Calculated properties

barium samarium rhenium oxide (Ba<sub>2</sub>SmReO<sub>6</sub>) (Fm-3m) | r²SCAN | unscreened free-carrier plasma energy ħω_p 1.76 eV | energy of the lowest-lying plasmon 0.92 eV | transparency window width above the plasmon energy 0.26 eV | absorptance averaged over the solar spectrum in the opaque limit 77 % | luminous transmittance T<sub>lum</sub> for a 10 nm thin film 97 % | average interband ε₂ between 800 and 2500 nm 2.9
Hf<sub>3</sub>Co<sub>2</sub>Rh intermetallic (Cmmm) | r²SCAN | unscreened free-carrier plasma energy ħω_p 4.34 eV | minimum Drude plasma frequency over polarization directions 3.56 eV | energy of the lowest-lying plasmon 16.17 eV | absorptance averaged over the solar spectrum in the opaque limit 48 % | luminous transmittance T<sub>lum</sub> for a 10 nm thin film 29 % | hyperbolic bandwidth 0.00 eV
palladium arsenide (PdAs<sub>2</sub>) (Pnnm) | r²SCAN | unscreened free-carrier plasma energy ħω_p 3.49 eV | minimum Drude plasma frequency over polarization directions 3.14 eV | energy of the lowest-lying plasmon 19.11 eV | absorptance averaged over the solar spectrum in the opaque limit 44 % | luminous transmittance T<sub>lum</sub> for a 10 nm thin film 17 % | hyperbolic bandwidth 0.00 eV
YScIr<sub>2</sub> intermetallic (Fm-3m) | r²SCAN | unscreened free-carrier plasma energy ħω_p 4.10 eV | energy of the lowest-lying plasmon 12.59 eV | −ε<sub>1</sub>/ε<sub>2</sub> at 633 nm 0.91 | absorptance averaged over the solar spectrum in the opaque limit 36 % | luminous transmittance T<sub>lum</sub> for a 10 nm thin film 46 % | average interband ε₂ between 800 and 2500 nm 58
TiW2 (I4/mmm) | r²SCAN | unscreened free-carrier plasma energy ħω_p 6.11 eV | minimum Drude plasma frequency over polarization directions 4.37 eV | energy of the lowest-lying plasmon 15.20 eV | absorptance averaged over the solar spectrum in the opaque limit 39 % | luminous transmittance T<sub>lum</sub> for a 10 nm thin film 18 % | hyperbolic bandwidth 0.00 eV
Pt2CuIn (P4/mmm) | r²SCAN | unscreened free-carrier plasma energy ħω_p 5.22 eV | minimum Drude plasma frequency over polarization directions 4.63 eV | −ε<sub>1</sub>/ε<sub>2</sub> at 633 nm 0.26 | absorptance averaged over the solar spectrum in the opaque limit 36 % | luminous transmittance T<sub>lum</sub> for a 10 nm thin film 25 % | hyperbolic bandwidth 0.00 eV
NbIr<sub>3</sub>In<sub>2</sub> intermetallic (P4/mmm) | r²SCAN | unscreened free-carrier plasma energy ħω_p 5.85 eV | minimum Drude plasma frequency over polarization directions 5.68 eV | energy of the lowest-lying plasmon 13.08 eV | absorptance averaged over the solar spectrum in the opaque limit 40 % | luminous transmittance T<sub>lum</sub> for a 10 nm thin film 24 % | hyperbolic bandwidth 0.00 eV
Ni<sub>5</sub>CuZn<sub>3</sub> intermetallic (P-62m) | r²SCAN | unscreened free-carrier plasma energy ħω_p 5.24 eV | minimum Drude plasma frequency over polarization directions 4.92 eV | energy of the lowest-lying plasmon 13.38 eV | −ε<sub>1</sub>/ε<sub>2</sub> at 633 nm 0.59 | absorptance averaged over the solar spectrum in the opaque limit 36 % | luminous transmittance T<sub>lum</sub> for a 10 nm thin film 31 %
Ti8Pt3Ag (P4/mmm) | r²SCAN | unscreened free-carrier plasma energy ħω_p 4.13 eV | minimum Drude plasma frequency over polarization directions 2.28 eV | energy of the lowest-lying plasmon 13.01 eV | −ε<sub>1</sub>/ε<sub>2</sub> at 633 nm 0.15 | absorptance averaged over the solar spectrum in the opaque limit 39 % | luminous transmittance T<sub>lum</sub> for a 10 nm thin film 18 %
La2Mo2C3 (C2/m) | r²SCAN | unscreened free-carrier plasma energy ħω_p 2.83 eV | minimum Drude plasma frequency over polarization directions 2.21 eV | energy of the lowest-lying plasmon 14.81 eV | −ε<sub>1</sub>/ε<sub>2</sub> at 633 nm 0.04 | absorptance averaged over the solar spectrum in the opaque limit 48 % | luminous transmittance T<sub>lum</sub> for a 10 nm thin film 34 %
calcium magnesium platinum silicide (Ca<sub>2</sub>MgPt<sub>3</sub>Si<sub>4</sub>) (P-4m2) | r²SCAN | unscreened free-carrier plasma energy ħω_p 5.12 eV | minimum Drude plasma frequency over polarization directions 4.11 eV | energy of the lowest-lying plasmon 16.66 eV | −ε<sub>1</sub>/ε<sub>2</sub> at 633 nm 0.74 | absorptance averaged over the solar spectrum in the opaque limit 37 % | luminous transmittance T<sub>lum</sub> for a 10 nm thin film 43 %
Y<sub>5</sub>NiAg<sub>4</sub> intermetallic (P4/mmm) | r²SCAN | unscreened free-carrier plasma energy ħω_p 4.95 eV | minimum Drude plasma frequency over polarization directions 4.78 eV | energy of the lowest-lying plasmon 11.56 eV | −ε<sub>1</sub>/ε<sub>2</sub> at 633 nm 0.47 | absorptance averaged over the solar spectrum in the opaque limit 39 % | luminous transmittance T<sub>lum</sub> for a 10 nm thin film 51 %
scandium platinum gallium germanide (Sc<sub>3</sub>PtGa<sub>3</sub>Ge<sub>2</sub>) (P-62m) | r²SCAN | unscreened free-carrier plasma energy ħω_p 3.19 eV | minimum Drude plasma frequency over polarization directions 2.84 eV | energy of the lowest-lying plasmon 15.64 eV | absorptance averaged over the solar spectrum in the opaque limit 48 % | luminous transmittance T<sub>lum</sub> for a 10 nm thin film 18 % | hyperbolic bandwidth 0.00 eV
Co<sub>2</sub>Ni<sub>2</sub>Pt intermetallic (C2/m) | r²SCAN | unscreened free-carrier plasma energy ħω_p 6.07 eV | minimum Drude plasma frequency over polarization directions 5.92 eV | −ε<sub>1</sub>/ε<sub>2</sub> at 633 nm 0.42 | absorptance averaged over the solar spectrum in the opaque limit 29 % | luminous transmittance T<sub>lum</sub> for a 10 nm thin film 17 % | hyperbolic bandwidth 0.00 eV
LaMgBi<sub>2</sub> intermetallic (P4/nmm) | r²SCAN+rVV10 | unscreened free-carrier plasma energy ħω_p 3.81 eV | minimum Drude plasma frequency over polarization directions 2.21 eV | energy of the lowest-lying plasmon 12.09 eV | absorptance averaged over the solar spectrum in the opaque limit 50 % | luminous transmittance T<sub>lum</sub> for a 10 nm thin film 27 % | hyperbolic bandwidth 0.00 eV
manganese iron boride (MnFe<sub>3</sub>B<sub>4</sub>) (Pmm2) | r²SCAN | unscreened free-carrier plasma energy ħω_p 4.61 eV | minimum Drude plasma frequency over polarization directions 3.94 eV | energy of the lowest-lying plasmon 10.40 eV | absorptance averaged over the solar spectrum in the opaque limit 43 % | luminous transmittance T<sub>lum</sub> for a 10 nm thin film 24 % | hyperbolic bandwidth 0.00 eV
Ca2CuAu4Ge3 (P-4m2) | r²SCAN | unscreened free-carrier plasma energy ħω_p 4.85 eV | minimum Drude plasma frequency over polarization directions 4.16 eV | energy of the lowest-lying plasmon 12.82 eV | −ε<sub>1</sub>/ε<sub>2</sub> at 633 nm 0.30 | absorptance averaged over the solar spectrum in the opaque limit 39 % | luminous transmittance T<sub>lum</sub> for a 10 nm thin film 29 %
FeRhPt intermetallic (Cmcm) | r²SCAN | unscreened free-carrier plasma energy ħω_p 4.72 eV | minimum Drude plasma frequency over polarization directions 3.75 eV | −ε<sub>1</sub>/ε<sub>2</sub> at 633 nm 0.30 | absorptance averaged over the solar spectrum in the opaque limit 32 % | luminous transmittance T<sub>lum</sub> for a 10 nm thin film 12 % | hyperbolic bandwidth 0.00 eV
ScMg3Pd12 (P4/mmm) | r²SCAN | unscreened free-carrier plasma energy ħω_p 4.72 eV | minimum Drude plasma frequency over polarization directions 4.33 eV | absorptance averaged over the solar spectrum in the opaque limit 36 % | luminous transmittance T<sub>lum</sub> for a 10 nm thin film 21 % | hyperbolic bandwidth 0.00 eV | average interband ε₂ between 800 and 2500 nm 29
Ca2Ir2InAl3 (Cm) | r²SCAN | unscreened free-carrier plasma energy ħω_p 4.49 eV | minimum Drude plasma frequency over polarization directions 2.47 eV | energy of the lowest-lying plasmon 13.87 eV | −ε<sub>1</sub>/ε<sub>2</sub> at 633 nm 0.73 | absorptance averaged over the solar spectrum in the opaque limit 41 % | luminous transmittance T<sub>lum</sub> for a 10 nm thin film 42 %
calcium silver telluride (CaAg<sub>3</sub>Te<sub>3</sub>) (R-3) | r²SCAN+rVV10 | unscreened free-carrier plasma energy ħω_p 2.53 eV | minimum Drude plasma frequency over polarization directions 2.46 eV | energy of the lowest-lying plasmon 13.19 eV | absorptance averaged over the solar spectrum in the opaque limit 71 % | luminous transmittance T<sub>lum</sub> for a 10 nm thin film 91 % | hyperbolic bandwidth 0.00 eV
MgCo4In (F-43m) | r²SCAN | unscreened free-carrier plasma energy ħω_p 6.24 eV | energy of the lowest-lying plasmon 14.02 eV | −ε<sub>1</sub>/ε<sub>2</sub> at 633 nm 0.88 | absorptance averaged over the solar spectrum in the opaque limit 30 % | luminous transmittance T<sub>lum</sub> for a 10 nm thin film 29 % | average interband ε₂ between 800 and 2500 nm 29
Ti<sub>3</sub>NiIr<sub>2</sub>GaAl<sub>2</sub> (Amm2) | r²SCAN | unscreened free-carrier plasma energy ħω_p 1.39 eV | minimum Drude plasma frequency over polarization directions 0.84 eV | energy of the lowest-lying plasmon 16.57 eV | absorptance averaged over the solar spectrum in the opaque limit 43 % | luminous transmittance T<sub>lum</sub> for a 10 nm thin film 18 % | hyperbolic bandwidth 0.00 eV
InGa<sub>2</sub> intermetallic (Imma) | r²SCAN | unscreened free-carrier plasma energy ħω_p 8.11 eV | minimum Drude plasma frequency over polarization directions 7.90 eV | energy of the lowest-lying plasmon 12.60 eV | −ε<sub>1</sub>/ε<sub>2</sub> at 633 nm 1.5 | absorptance averaged over the solar spectrum in the opaque limit 14 % | luminous transmittance T<sub>lum</sub> for a 10 nm thin film 10 %
TaMoCo<sub>4</sub> intermetallic (F-43m) | r²SCAN | unscreened free-carrier plasma energy ħω_p 3.33 eV | energy of the lowest-lying plasmon 17.65 eV | −ε<sub>1</sub>/ε<sub>2</sub> at 633 nm 0.00 | absorptance averaged over the solar spectrum in the opaque limit 36 % | luminous transmittance T<sub>lum</sub> for a 10 nm thin film 16 % | average interband ε₂ between 800 and 2500 nm 67
Ta<sub>3</sub>Mo<sub>2</sub>Rh intermetallic (Cmmm) | r²SCAN | unscreened free-carrier plasma energy ħω_p 4.57 eV | minimum Drude plasma frequency over polarization directions 4.34 eV | energy of the lowest-lying plasmon 15.51 eV | absorptance averaged over the solar spectrum in the opaque limit 37 % | luminous transmittance T<sub>lum</sub> for a 10 nm thin film 11 % | hyperbolic bandwidth 0.00 eV
cobalt palladium rhodium sulfide (CoPdRhS<sub>4</sub>) (Imma) | r²SCAN | unscreened free-carrier plasma energy ħω_p 2.49 eV | minimum Drude plasma frequency over polarization directions 2.03 eV | energy of the lowest-lying plasmon 21.57 eV | absorptance averaged over the solar spectrum in the opaque limit 54 % | luminous transmittance T<sub>lum</sub> for a 10 nm thin film 28 % | hyperbolic bandwidth 0.00 eV
Ba<sub>2</sub>Ag<sub>3</sub>Zn<sub>4</sub>Al intermetallic (P-4m2) | r²SCAN | unscreened free-carrier plasma energy ħω_p 3.97 eV | minimum Drude plasma frequency over polarization directions 3.14 eV | energy of the lowest-lying plasmon 9.29 eV | −ε<sub>1</sub>/ε<sub>2</sub> at 633 nm 1.1 | absorptance averaged over the solar spectrum in the opaque limit 30 % | luminous transmittance T<sub>lum</sub> for a 10 nm thin film 32 %
YZn<sub>12</sub> intermetallic (I4/mmm) | r²SCAN | unscreened free-carrier plasma energy ħω_p 5.91 eV | minimum Drude plasma frequency over polarization directions 5.12 eV | energy of the lowest-lying plasmon 12.29 eV | absorptance averaged over the solar spectrum in the opaque limit 32 % | luminous transmittance T<sub>lum</sub> for a 10 nm thin film 10 % | hyperbolic bandwidth 0.00 eV
calcium indium oxide (Ca<sub>3</sub>InO) (P6<sub>3</sub>/mmc) | r²SCAN | unscreened free-carrier plasma energy ħω_p 2.46 eV | minimum Drude plasma frequency over polarization directions 1.99 eV | energy of the lowest-lying plasmon 1.05 eV | transparency window width above the plasmon energy 0.00 eV | absorptance averaged over the solar spectrum in the opaque limit 56 % | luminous transmittance T<sub>lum</sub> for a 10 nm thin film 31 %
calcium manganese phosphide (CaMn<sub>4</sub>P<sub>12</sub>) (Im-3) | r²SCAN | unscreened free-carrier plasma energy ħω_p 1.87 eV | energy of the lowest-lying plasmon 20.50 eV | absorptance averaged over the solar spectrum in the opaque limit 56 % | luminous transmittance T<sub>lum</sub> for a 10 nm thin film 26 % | average interband ε₂ between 800 and 2500 nm 18
Ti2Ni3Ir3 (Pmmm) | r²SCAN | unscreened free-carrier plasma energy ħω_p 3.86 eV | minimum Drude plasma frequency over polarization directions 3.70 eV | energy of the lowest-lying plasmon 23.71 eV | absorptance averaged over the solar spectrum in the opaque limit 37 % | luminous transmittance T<sub>lum</sub> for a 10 nm thin film 8 % | hyperbolic bandwidth 0.00 eV